[HSE06-D3(BJ) on r2SCAN+rVV10 geometries] parallel bilayer of CdI2-type CaCl2 on InSe midway between AbbA BcA and AbbA CaB stacking, site order bottom to top, uppercase = anion, coherently strained layers (remark: not checked against measurements; sensitive to the layer spacing, which this method didn't relax): energy difference from the AbbA BcA-stacked bilayer = 19.96 meV per unit cell